First-principles data

Formula  Space group  Functional  r2SCAN square-wire resistivity ρ (w = 8 nm, T = 300 K) [μΩ-cm]
Tb2MgNi6Al8Si  Cmmm  r2SCAN meta-GGA  13.1
Mg2HfB6  P6/mmm  r2SCAN meta-GGA  22.4
Hf3BeB4C  P-6m2  r2SCAN meta-GGA  29.4
Na2Ta3S6  P-62m  r2SCAN meta-GGA  96.7
Sc2H2S  P-3m1  r2SCAN meta-GGA  32.6
rock-salt ScBi  Fm-3m  r2SCAN meta-GGA  68.7
Li3B2C6  P6/mmm  r2SCAN meta-GGA  39.5
Dy2InGe2  P4/mbm  r2SCAN meta-GGA  55.1